1. Ca-Au-Zn compound CaAuZn₃ (I4mm): PET-OMat-S (machine-learned potential) ΔHf -0.40 eV per atom
2. As₂OS₂ (P1): OFR2 (remark: doubtful: it includes the strain energy of another functional's geometry) ΔHf -0.46 eV per atom
3. SnZn₂Se₃S (Cm): r²SCAN ΔHf -0.66 eV per atom
4. Ni-Pd-Au-Al compound Ni₇PdAu₆Al₂ (C2): GGA-PBEsol ΔHf -0.18 eV per atom